Simulation summary

r²SCAN ΔSCF predicts that a metal with a share of the trapped electrons at an O vacancy holding one H (charge -1; with two electrons trapped on metals) in amorphous multicomponent oxide with In, Ga and Zn cations in a mole ratio of 1:3:6 (remark: not checked against measurements; a learned potential made the glass; without the cell's charged background, about 0.2 eV higher per unit of positive charge; most sites may ionize in a larger cell; some sites aren't minima in HSE06; some sites include a lasting rearrangement of the glass; most sites are probably less stable than at charge +1) has an avg. ΔBE(In 3d) (8 In sites, vs. mean In BE of the defect-free film) of -0.64 eV, a minimum In 3d core-level shift (CLS) across 8 In sites, referenced to the mean In binding energy in the defect-free film of -0.99 eV and a shift in In 3d core-electron binding energy (ΔCEBE) from the In average of the film without defects, maximum of 8 indium sites of -0.16 eV. r²SCAN ΔSCF gives an In atom (neighbours O at 2.08, 2.10, 2.21, 2.22, 2.30 and 2.33 Å; nearest metal Zn at 2.97 Å; 2.53 Å from the defect) at an O vacancy (charge +2; the missing O was bonded to 3 In and 1 Zn; nearest metals In at 2.0 Å, Zn at 2.4 Å, In at 2.5 Å, In at 2.6 Å and Zn at 3.2 Å) in amorphous In-Zn oxide (In:Zn = 2:1) (remark: not checked against measurements; a learned potential made the glass; without the cell's charged background, about 0.2 eV higher per unit of positive charge) an In 3d binding energy relative to the average for indium in the defect-free film of 0.24 eV.